First-principles data

Task: estimate the PBEsol+U result for a (110) slab of K$_2$CuO$_2$ in No. 139 (10.9 Å thick film).
Answer: work function φ 3.70 eV

Task: estimate the DFT (r2SCAN) result for Sr$_2$PtAl in No. 160.
Answer: DOS within ~0.2 eV of E$_F$ 0.771 states/eV per atom and average electron speed at the Fermi level 4.499 10⁵ m/s

Q: What does DFT (LDA) give for S substituting for I in a sheet of CdI2 (1 in 24)?
A: The ionization potential (IP) is 6.34 eV.

Q: What does DFT (PBEsol) give for PbBiO$_2$F in No. 11 (remark: doubtful)?
A: The orientationally averaged effective hole mass (harmonic average) is 2.022 m₀.

Task: estimate the DFT (PBEsol) result for a (110) slab of W$_3$Mo$_4$ in No. 12 (4.3 Å thick film).
Answer: work function φ 4.41 eV

Experimentally, AgAlSe2 (I-42d) has a density of 5.07 g/cm³ (chalcopyrite, X-ray) and a = 5.968, c = 10.77 Å (chalcopyrite, 298 K).
Task: estimate the hybrid DFT (HSE06) result for chalcopyrite silver aluminum selenide in No. 122.
Answer: crystal density 4.917 g/cm^3, avg. NN distance r$_{NN}$ 2.465 Å, lattice parameter a 6.005 Å, c-axis lattice parameter 10.97 Å and average distance d$_{avg}$ from Se to the 4 nearest atoms 2.534 Å

Q: What does DFT (PBEsol) give for a (010) slab of KTlCdSnTe$_4$ in No. 23 (12.6 Å thick film)?
A: The ionization potential (IP) is 5.48 eV.

Task: estimate the DFT (PBEsol) result for a (001) surface slab of Au$_3$Cu$_2$ (~13 Å slab cut parallel to the {111} planes of the tetragonal parent structure).
Answer: work function φ 4.95 eV

Task: estimate the PBEsol+SOC result for Re on the Ni site in L10 NiFe (dopant: Re, 25%) (remark: doubtful).
Answer: DOS within ~0.4 eV of E$_F$ 1.079 states/eV per atom, net spin magnetisation per cell 8.908 Bohr magnetons, largest local magnetic moment (spin contribution) 2.060 Bohr magnetons and maximum magnitude of the site-projected orbital moment 0.076 Bohr magnetons

Q: What does r2SCAN+D3(BJ) give for a freestanding sheet of SrO$_4$Cl$_2$ in No. 68 (1 ML)?
A: The ionization potential (IP) is 4.99 eV.

Q: What does DFT (r2SCAN) give for a (11$\bar{2}$0) slab of La$_2$Y$_3$ in No. 166 (3.6 Å thick film) (remark: doubtful: the cells may differ in a second way, such as a distortion that only some of them made, so their differences needn't come from the stated change)?
A: The DOS within ~0.2 eV of E$_F$ is 2.858 states/eV per atom.

Task: estimate the r2SCAN+D3(BJ) result for the (11-20) surface of MgCdHg3S5 in R3m (8.3 Å film).
Answer: ionization potential (IP) 6.05 eV

Task: estimate the DFT (r2SCAN) result for As on the Au site in Hf$_4$AuGeN$_2$ in No. 187 (1 out of 4).
Answer: DOS within ~0.4 eV of E$_F$ 0.354 states/eV per atom

Task: estimate the PET-OMAD-S (machine-learned potential) result for I on the Se site in chalcopyrite silver gallium selenide (1 out of 16).
Answer: energy of substitution 0.68 eV

Q: What does DFT (r2SCAN) give for a (110) slab of RuIrCu in No. 129 (7.6 Å thick film)?
A: The calculated energy gap is 0.00 eV.

Q: What does DFT (r2SCAN) give for Mg$_3$Zr$_4$ in No. 176?
A: The lattice parameter a is 8.563 Å and the c-axis lattice parameter is 5.005 Å.

Q: What does DFT (LDA) give for a (11$\bar{2}$0) slab of KScS$_2$ in No. 166 (5.7 Å thick film)?
A: The CBM depth below vacuum is 3.10 eV.

Q: What does PET-OMAD-S (machine-learned potential) give for TaRu$_3$Ge$_2$ in No. 123?
A: The Voigt–Reuss–Hill shear modulus is 90.65 GPa, the Young's modulus (Voigt–Reuss–Hill average) is 241.3 GPa, the elastic constant C$_{11}$ is 384.6 GPa, the elastic constant C$_{12}$ is 137.3 GPa, the elastic constant C$_{13}$ is 190.1 GPa and the elastic constant C$_{33}$ is 340.9 GPa.

Task: estimate the MGGAC result for Ca$_2$RhPt$_3$ in No. 166.
Answer: DOS within ~0.4 eV of E$_F$ 0.493 states/eV per atom

Q: What does PET-OMat-S (machine-learned potential) give for Ta$_4$MoW$_3$N$_4$ in No. 107?
A: The Voigt–Reuss–Hill shear modulus is 158.1 GPa, the Young's modulus (Voigt–Reuss–Hill average) is 405.9 GPa, the frequency of the highest optical mode at Γ in the computed cell is 608.6 cm⁻¹, the TaMoN–TaWN mixing energy (P4/nmm endmembers as reference) is -1.161 meV per atom, the ν$_{VRH}$ is 0.284 and the isotropic aggregate V$_P$ is 5.787 km s⁻¹.

Q: What does MVS give for a (11$\bar{2}$0) slab of CaHgBr$_2$ in No. 166 (4.1 Å thick film)?
A: The calculated smallest direct gap is 3.143 eV.

Q: What does DFT (r2SCAN) give for Ag on the Zn site in zinc selenite (ZnSeO$_3$) in No. 62 (1 out of 8)?
A: The lattice parameter a is 5.978 Å, the b is 7.699 Å, the c-axis lattice parameter is 5.111 Å, the avg. dopant–NN distance (6 neighbors) is 2.318 Å and the change in average atomic volume is 2.629 %.

Task: estimate the DFT (r2SCAN) result for a (001) slab of FeTeO$_3$F in No. 14 (12.3 Å thick film) (remark: not the ground state).
Answer: magnetization M 0.83 μB/atom

Task: estimate the MACE-MPA-0 (machine-learned potential) result for In$_3$GaAl$_4$Sb$_8$ in No. 6.
Answer: elastic Debye temperature θ$_D$ 219.1 K

Task: estimate the DFT (PBEsol) result for Cr$_3$Fe$_2$Ir$_4$ in No. 71 (remark: not the ground state; doubtful).
Answer: DOS within ~0.4 eV of E$_F$ 1.143 states/eV per atom, DOS spin polarization near E$_F$ -12.09 %, Voigt–Reuss–Hill shear modulus 147.3 GPa, Young's modulus (Voigt–Reuss–Hill average) 359.8 GPa, frequency of the highest optical mode at Γ in the computed cell 269.9 cm⁻¹ and largest local magnetic moment (spin contribution) 2.094 Bohr magnetons

Q: What does rVV10 give for As substituting for Ge (next to 2 Ir and 2 Ni) in La2Ni3IrGe4 in Cmm2 (1 in 12) (remark: doubtful: it includes the strain energy of another functional's geometry)?
A: The energy of substitution is -0.12 eV.

Q: What does vdW-DF-C09 give for a (110) slab of FeCoPdNi in No. 99 (3.6 Å thick film) (remark: doubtful: it includes the strain energy of another functional's geometry)?
A: The surface energy σ is 2.63 J/m2.

Task: estimate the DFT (r2SCAN) result for a neutral Cd antisite on the Te site (site 2 of 5) in Mg$_2$Cd$_4$SeTe$_5$ in No. 156 (48 atoms per supercell) (remark: doubtful: the k-points may have missed a band edge, or a crossing of bands).
Answer: calculated energy gap between occupied and unoccupied states 0.299 eV

Q: What does hybrid DFT (HSE06) give for a (100) slab of Hf$_2$Nb$_2$CN$_2$ in No. 44 (11.0 Å thick film)?
A: The work function φ is 2.95 eV.

Task: estimate the DFT (LDA) result for a (001) surface slab of silver chloride (AgCl) (around 8 angstroms thick, outermost silver swapped out for sodium).
Answer: ionization potential (IP) 4.51 eV

Task: estimate the DFT (PBEsol) result for Mg$_2$Ta$_4$Se$_3$S$_5$ in No. 6.
Answer: transverse elastic wave velocity in the polycrystal 2.718 km s⁻¹ and elastic Debye temperature θ$_D$ 338.7 K

Task: estimate the optB86b-vdW result for a (0001) slab of Ir$_2$CoAl$_4$ in No. 166 (6.6 Å thick film).
Answer: calculated energy gap 0.00 eV